Calculated properties

Compound & System & Functional & Remark & log₁₀ of the reaction probability per gas-surface collision at 300 °C, without blocking by the layer \\
\hline
surface reaction CH$_3$CH$_2$OH_ads → CH$_3$CHOH_ads + H_ads on Ru(0001) with 9.8 × 10¹⁴ cm⁻² of preadsorbed CO & periodic surface cell of 1.02 square nanometres & harmonic transition-state theory on r2SCAN+rVV10//rev-vdW-DF2 & the same calculation in rev-vdW-DF2 missed its lab check on clean surfaces' barriers; the barrier may be too high, as the path starts above the reactants' lowest state; any barrier to entering the layer is left out & -4.7 \\